[r2SCAN ΔSCF] bixbyite In2O3 (space group Ia-3), Re on In's site, charge +4, on the In site with 6 O at 2.13 to 2.23 Å, atom: In with 6 O at 2.11 to 2.48 Å, 3.5 Å from the defect (remark: such values missed their lab check, which had only other elements): ΔE_B(In 3d) relative to the same site in the perfect lattice = 1.56 eV, ΔE_B(In 3d) relative to the perfect-crystal In site average = 1.52 eV, In 3d BE shift due to initial-state effects, relative to the same lattice site in the pristine bulk = 1.62 eV, final-state term of the In 3d CLS (referenced to the equivalent site in the defect-free bulk) = -0.06 eV
[G0W0@ωB97X-D3(BJ)//ωB97X-D3(BJ)] gaseous TaF5(OH2), name: aquapentafluorotantalum (remark: not checked against measurements): ionisation energy of occupied level 7, counted from the highest, degenerate levels grouped = 16.9 eV, ionisation energy of occupied level 8, counted from the highest, degenerate levels grouped = 17.4 eV, ionisation energy of occupied level 9, counted from the highest, degenerate levels grouped = 18.7 eV, ionisation energy of occupied level 10, counted from the highest, degenerate levels grouped = 21.8 eV, ionisation energy of occupied level 11, counted from the highest, degenerate levels grouped = 35.2 eV, ionisation energy of occupied level 12, counted from the highest, degenerate levels grouped = 35.9 eV
[HISS] α-quartz silica, C substitutional on Si adjacent to an interstitial H atom (C_Si–H_i), net spin 1 μB at charge 0 and 0 μB at charge -1, in a metastable form at charge -1 (remark: it has rearranged away from the named sites; one charge is never the lowest (negative U); such values missed their lab check): relaxation energy in charge state 0, from the equilibrium geometry of charge state -1 = 2.13 eV, Huang–Rhys factor on the q = 0 potential energy surface, starting from the q = -1 structure = 37, accepting-mode phonon energy ħΩ for charge state 0, along the 0/-1 configuration coordinate = 53 meV, relaxation energy in charge state -1, from the equilibrium geometry of charge state 0 = 2.15 eV, Huang–Rhys factor on the q = -1 potential energy surface, starting from the q = 0 structure = 33, accepting-mode phonon energy ħΩ for charge state -1, along the 0/-1 configuration coordinate = 59 meV
[r2SCAN+rVV10] amorphous phase of ZrO2, one triplet O2 molecule, at one cell's bottleneck, centred 1.53 Å from the nearest atom of the undisturbed glass, closest contact O to Zr 2.12 Å, at the transition state (remark: a learned potential made the glass; bonds of the glass change; the search can miss sites where the gas takes an electron or reacts; for the intact gas, which may also react with the glass; the gas reacts beyond the saddle; a lower path may be missing): guest harm. vib. freq. (highest, glass fixed) = 1310 1/cm, 2nd highest harmonic normal-mode frequency of the gas species with the glass network fixed = 570 1/cm, 3rd highest harmonic normal-mode frequency of the gas species with the glass network fixed = 320 1/cm, ω_harm of the guest (4th highest mode, fixed host) = 290 1/cm, ω_harm of the guest (5th highest mode, fixed host) = 240 1/cm
[r2SCAN meta-GGA] Nb-substituted cubic SrTiO3 (Pm-3m) ([Nb] = 1.0×10²¹ cm⁻³, 6.25% of Ti sites), periodic array of neutral dopants, at the undoped r2SCAN lattice, no spin-orbit coupling (remark: not checked against measurements; forms that distort the whole host were lower): rigid-band E_F − E_CBM of the pure host at equal electron concentration = 0.151 eV, rigid-band density of states at the Fermi level of the undoped host at the same electron concentration = 1.3e+22 per eV per cm³
[HSE06 hybrid DFT] w-aluminum nitride, B substitutional on Al adjacent to a C substitutional on N (B_Al–C_N), charge +2, spin 1/2, about Cs symmetry, nucleus: N with 1 C at 1.53 Å and 3 Al at 1.88 to 2.02 Å, 1.53 Å from the atom with the most spin: isotropic ¹⁴N hfcc = 0.02 MHz, ¹⁴N anisotropic hyperfine constant b (A∥ = a + 2b) = 4.35 MHz, quadrupolar coupling constant C_Q for nitrogen-14 = 3.57 MHz, η_EFG = 0.27, ∫(ρ↑ − ρ↓) dV over the atom's Voronoi cell = 0.075 electrons, net s-electron spin within the atom's projector augmented-wave sphere = 0.001 electrons
[r2SCAN meta-GGA] As vacancy carrying 2 added H near the interface of an Al2O3 layer on As-terminated In0.5Ga0.5As(001), 1.1 Å into the In0.5Ga0.5As from interface 1, the upper As-terminated (001) face of In0.5Ga0.5As against Al2O3 (remark: one site in one model; this method missed its lab check): d(Al-H), q = +1 = 1.586 angstrom, aluminum–hydrogen harmonic stretching wavenumber, charge state +1 = 1876 1/cm, anharmonic aluminum-hydrogen stretching wavenumber, charge +1 = 1812 1/cm, harmonic ν(Al-D) at q = +1 = 1350 1/cm, anharmonic Al-deuterium stretching vibrational frequency in the +1 charge state = 1317 1/cm
[BEEF-vdW on rev-vdW-DF2 geometries] (111) face of bare iridium, ordered monolayer of the carboxylic acid C5H10O2 (R-COOH → RCOO* + ½ H2, R = butyl) (remark: this kind of calculation missed its lab check): coverage Γ of lowest E per molecule (tested at 3.93, 4.49 and 5.24) = 3.93 molecules/nm²